First-principles data

Nb3 O8 Sn1 in Pmmm, orthorhombic; G0W0@r2SCAN; band narrowing at E<sub>F</sub> from r2SCAN to G0W0: 6 %; width of the occupied bands in r²SCAN-based single-shot GW: 1.24 eV; G0W0 quasiparticle weight at the Fermi level (r2SCAN starting point): 0.60
Al1 Au1 Dy1 in Pnma, orthorhombic; r2SCAN meta-GGA; atomic volume: 20.6 Å³ per atom
Cs4 Ni1 P3 Pd1 Sb1 in P2<sub>1</sub>/m, monoclinic; r2SCAN meta-GGA; calculated VBM–CBM gap: 0.65 eV
ZnCo2O4 in P2/m; Boltzmann equation in r2SCAN; relative coherence contribution to the lattice thermal conductivity at 300 K (BTE, r2SCAN): 3.03 %; max/min LTC anisotropy at 300 K (DFT-r2SCAN + BTE): 4.12; worst-direction phonon thermal conductivity k<sub>ph</sub> at 300 K (Boltzmann transport, r2SCAN): 4.14 W m⁻¹ K⁻¹; r2SCAN BTE mode-averaged phonon linewidth normalized by frequency at 300 K: 1.93 %; orientation-averaged phonon thermal conductivity at 300 K from r²SCAN Boltzmann transport calculations: 11.27 W m⁻¹ K⁻¹
Ag1 Ga1 Si1 Te4 in I-4, tetragonal; r2SCAN+rVV10; ΔE<sub>f</sub>: -0.21 eV atom⁻¹
Mg1 Te5 Zn4 in P3m1, trigonal, (01-11) surface plane; r2SCAN+rVV10; γ<sub>surf</sub>: 0.46 J m⁻²
Ge1 Na2 S3 in P2<sub>1</sub>/c, monoclinic; r2SCAN, averaged at 300 K, over all directions; average hole effective mass: 0.99 mₑ
GaGeO2N in C2/m; r2SCAN meta-GGA; shear modulus μ: 98 GPa; Young's modulus E: 254 GPa